DFT results

La2Gd2Cu2MnO10 [P21/c]
functional: r2SCAN+U
remark: the magnetic order is undecided
min(E_non-FM) − EFM: -50 meV per magnetic atom

ZrNiBeB [Cmcm]
functional: DFT-r2SCAN
net magnetization: 0.00 μB per atom

calcite-type GaBO3
functional: DFT-HSE06
theoretical smallest valence-to-conduction band separation at the same k-point: 6.21 eV

Ba16CuZn3Ga4N16 [P-1, no. 2]
functional: DFT-r2SCAN
electric field gradient Vzz at the Ga site: -22.94 10²¹ V/m²
ηQ(Ga): 0.33
⁶⁹Ga NQR frequency: 48.25 MHz
CQ(⁶⁹Ga): 94.85 MHz